DFT results

formula & space group & system & theory & remark & result \\
\hline
monoclinic HfO2 & P21/c & Lu on Hf's site next to a vacancy of O, charge 0, spin 1/2, on the O site with 3 Hf at a mean 2.08 Å, about C1 symmetry, nucleus: Hf with 6 O at 2.03 to 2.22 Å, with the most spin & PBEsol on HSE06 geometries & hardly checked against measurements for such a metal; the orbital term is left out, and may be large; the isotropic part lacks core polarization & ¹⁷⁷Hf Fermi contact hyperfine interaction 175 MHz; dipolar ¹⁷⁷Hf hyperfine coupling constant T (A∥ = a$_{iso}$ + 2T) 13.9 MHz \\
α-cristobalite SiO$_{2}$(101) with a single-silanol surface concentration of 4.9 × 10¹⁴ cm⁻² & - & reaction O-SnI3* + H2O → O-SnI2(OH)* + HI (co-reactant's ligand exchange; following O-H* + SnI4 → O-SnI3* + HI; the grafted Sn is bonded to one O of the surface), 1.63 nm² cell & RPBE//r2SCAN+rVV10 & r2SCAN+rVV10 missed its lab check on barriers; the saddle may be that of another motion & activation energy from the adsorbed state 1.05 eV; transition state energy E$_{TS}$ referenced to the non-interacting reactants 0.86 eV; E$_{a}$,rev, largest minimum-to-saddle rise 0.20 eV; overall barrier for reaction and desorption, taken as the largest uphill energy difference from any earlier to any later state 1.05 eV \\
zirconium disilicide & Cmcm, No. 63 & sodium at the silicon position (Na$_{Si}$), the lowest of the inequivalent sites, rich limits set by the pure elements or spontaneous vacancies, ignoring other compounds & PBEsol on r2SCAN geometries & not checked against measurements & dissolution energy of Na from bulk Na (Zr-rich) 0.95 eV; dissolution energy of Na from bulk Na (Si-rich) 2.09 eV \\
aluminium nitride & - & boron–calcium defect pair (B$_{Al}$–Ca$_{Al}$), charge 0, spin 1/2, about Cs symmetry, nucleus: N with 4 Al at 1.87 to 1.89 Å, 2.9 Å from the atom with the most spin, mean of 2 alike & DD-PBE0 on HSE06 geometries & - & ¹⁴N isotropic hyperfine coupling constant 3.63 MHz; ¹⁴N dipolar HFCC A$_{dip}$ (A∥ = A$_{iso}$ + 2A_dip) 2.48 MHz; ¹⁴N quadrupole coupling constant e²qQ/h -0.26 MHz; N↑ − N↓ in the atom's Voronoi cell 0.042 electrons \\
germanium dangling bond with two Ge neighbors and one O neighbor, near the interface between Ge(001) and HfO$_{2}$ & - & 0.4 Å into the Ge from interface 2, the lower (001) face of Ge against HfO2, total charge -1, reaction: Ge-H + H in a bond of the channel → bare Ge + H2 & HSE06 + transition-state theory with a kT/h prefactor & one path at one site in one model; the bonds that change differ from those named; may include a change elsewhere in the stack; the products have a lower arrangement; not checked against measurements & log10 of the ZPE-corrected reverse rate constant in s⁻¹ at 125 °C -3.4; log10 of the ZPE-corrected reverse rate constant in s⁻¹ at 400 °C 3.5 \\
Ir(100) with adsorbed Ir(CH$_{2}$CHCH$_{2}$)(CO)$_{3}$ & - & - & optB88-vdW//rev-vdW-DF2 & the same calculation in rev-vdW-DF2 missed its lab check & adsorption energy (negative values indicate binding) -5.00 eV; formation energy ΔE$_{f}$ with respect to solid iridium and gaseous CH$_{4}$, H$_{2}$O and H$_{2}$ 4.39 eV \\
a regular C-C bond with added F near the interface of SiO2 on the polar faces of 4H-SiC (model 4) & - & 1.1 Å into the 4H-SiC from interface 1, the Si face, (0001), of 4H-SiC against SiO2 & HSE06 & one site in one model; the passivant doesn't stay bonded at the defect; the defect moves or rebonds away from this site; not checked against measurements & binding energy with respect to atomic F (positive = exothermic binding), q = 0 → 0 1.72 eV; energy required to remove the bound F as a free atom when the Fermi level lies at the 4H-SiC valence band maximum (VBM) 3.32 eV \\
amorphous InGaZnO$_{4}$ (a-InGaZnO$_{4}$) & - & O atom (bonded to 2 Ga and 1 Zn; 2.74 Å from the defect) at an O vacancy with one H 2.3 Å away (charge -1; as H on metal; the missing O was bonded to 1 In and 2 Ga; the metals nearest to the vacant site are Ga at 1.5 Å, Zn at 1.6 Å, Zn at 2.3 Å, Ga at 2.5 Å and Ga at 3.0 Å) & r2SCAN & not checked against measurements; a learned potential made the glass; metals trap two of the electrons, and in HSE06 such forms are almost never as stable as charge +1; without the cell's charged background, about 0.2 eV higher per unit of positive charge; with the core hole its sign may differ & initial-state O 1s core-level binding energy shift relative to the O average in the defect-free film -0.43 eV; initial-state oxygen 1s core-electron binding energy minus that of the same atom without the defect -0.12 eV \\
monoclinic gallium sesquioxide & - & chromium at the gallium position (Cr$_{Ga}$), octahedral Ga site, charge +1, 2 unpaired electrons, no free-carrier scattering, 1e20 defects/cm³ & HSE06 (partly with r2SCAN force constants) + T-matrix and Boltzmann transport & the same calculation in r2SCAN missed its lab check on dopants that give free carriers; the defect's scattering is probably a little low; leaves out scattering by the defect's spin or reorientation; the change in the bonds probably reaches beyond the atoms calculated; the longest shear waves are probably too slow & mean phonon-defect scattering rate at 1 THz (force-constant perturbation only) 1.2 ns⁻¹ \\
BAs (space group F-43m) doped with 5.7×10²⁰ cm⁻³ Be occupying 1.56% of the B sublattice & - & periodic array of neutral dopants, at the undoped r2SCAN lattice, no spin-orbit coupling & r2SCAN & not checked against measurements & VBM energy of the doped crystal relative to the pristine VBM, after alignment at the host cores 0.083 eV; VBM spectral weight 96 %; proportion of the VBM wavefunction residing on Be 1.6 %; CBM energy of the doped crystal relative to the pristine CBM, after alignment at the host cores 0.039 eV; conduction-band-edge spectral weight after doping 99 %; Be-projected weight of the conduction-band edge 0.4 % \\
the aqueous oxidation of the Si-Si bond of SiH3-SiH3 (a cluster model of silicon) by HO2⁻ & - & 6 further explicit waters, etchant at 1 mol/L, multistep oxidation & ωB97M-V/SMD//B3LYP-D4 & this method missed its lab check & complexation free energy at 25 °C (reactant complex minus separated reactants) 18.8 kJ mol⁻¹; G$_{rel}$ of the 1st TS (forming Si–O bond, 25 °C, zero at separated reactants) 33.8 kJ mol⁻¹; Gibbs free energy of the intermediate (bond intact) relative to the separated reactants at 25 °C 24.6 kJ mol⁻¹; relative free energy ΔG of transition state 2 (Si–O formation with rupture of Si–Si and O–O) at 25 °C with the separated reactants taken as zero 63.7 kJ mol⁻¹; ΔG$_{PC}$ relative to isolated reactants (T = 25 °C) -499.9 kJ mol⁻¹ \\
P42/nmc tetragonal HfO$_{2}$:(Sc,H), Sc on 3.12% of cation sites, H on 1.56% of anion sites & - & stress-free, one quasi-random Hf31ScO63H cell & r2SCAN & the same calculation in r2SCAN+rVV10 missed its lab check & energy relative to the polar orthorhombic Pca2_1 phase 79.6 meV per formula unit \\